At the DFT-r2SCAN level, TcMgO₃ (space group No. 148) shows an E_f of -2.2 eV atom⁻¹.